First-principles data

We ran SevenNet-l3i5 (machine-learned potential) on BaFe2HfO6 (barium iron hafnium oxide) (R3) (ε_biax = -1% in the (10-10) plane) and found that its volume is 12.7 A^3/atom.